Calculated properties

We ran HSE06 on a Zr atom (bonded to 4 O at 1.96 to 2.12 Å; 2.0 Å from the defect's centre; 0.7 Å into the amorphous ZrO2 from the interface) at an O vacancy (charge 0; 1.1 Å into the amorphous Al2O3 from the interface) in a stack of all-amorphous ZrO$_2$-on-Al$_2$O$_3$ stack (remark: one small model of the interface) and found that its intrinsic-atomic-orbital (IAO) charge of Zr (ground state) is 1.50 e.
When a Zr atom (bonded to 6 O at 2.04 to 2.30 Å and 1 Si at 2.76 Å; 2.1 Å from the defect's centre; 1.3 Å into the orthorhombic Hf0.5Zr0.5O2 from the interface) at an O vacancy (charge -2; 0.4 Å into the orthorhombic Hf0.5Zr0.5O2 from the interface) in a stack of orthorhombic Hf0.5Zr0.5O2(100) on amorphous SiO2 is calculated with HSE06 (remark: one small model of the interface; the alloy is an ordered stand-in), the intrinsic-atomic-orbital (IAO) charge of Zr (ground state) is 1.43 e.